DFT results

| Compound | Space group | Functional | Result |
|---|---|---|---|
| Rb4Mn3SnCl12 | Im-3m | r²SCAN+U+rVV10 shifted to the HSE06 gap | direct absorption onset at α = 10 μm⁻¹ 4.34 eV; direct absorption coefficient at 589 nm 0.00 per μm; ideal solar cell efficiency for a 0.5 μm thick absorber with direct absorption only 0.2 % |
| Ag$_{5}$SbO$_{5}$ | C2/m, monoclinic | r²SCAN + spin-orbit coupling | band gap E$_{g}$ including spin-orbit coupling (r2SCAN) 0.27 eV |
| SrAgCrSe$_{3}$ | P2$_{1}$/m, monoclinic | r²SCAN | G 23.4 GPa; Young's modulus 61.3 GPa; Poisson's ratio 0.31; density ρ 5.90 g/cm³; bulk modulus (K) 52.7 GPa; universal anisotropy index A^U 2.0 |
| Sr2Ni3CuGe2 | P3m1 | r²SCAN | 4p-projected electron count per Ge site in the occupied bands 3.6; barycentre of the filled part of the Ge 4p band referenced to the Fermi energy -3.34 eV |
| La$_{3}$SbAs$_{2}$ | Immm, orthorhombic | r²SCAN+rVV10 | Drude plasma energy ħΩ_p 0.67 eV; rms band velocity at the Fermi level 3.42 ×10⁵ m/s; λ × ρ$_{0}$ 395 ×10⁻¹⁶ Ω m²; lowest free-carrier plasma energy 0.64 eV; largest principal plasma frequency 0.70 eV; ρλ along the most favorable axis 367 ×10⁻¹⁶ Ω m² |
| BaAl$_{2}$Sn$_{2}$ | Pnma, orthorhombic | r²SCAN | Bader volume averaged over Ba sites 29.8 Å³; Bader volume averaged over Al sites 14.8 Å³; Bader volume averaged over Sn sites 43.1 Å³ |
| TlCr$_{3}$Se$_{5}$ | C2/m, monoclinic | r²SCAN | calculated band-gap energy 0.72 eV |
| TiCdCsCl₆ | #5 | r²SCAN+U+rVV10 shifted to the HSE06 gap | principal refractive index at 589 nm (axis inclined 26° to c) 1.72; real part of the refractive index at 589 nm with the electric field 33° off the b axis 1.74; refractive index n at 41° from [100] (λ = 589 nm) 1.74 |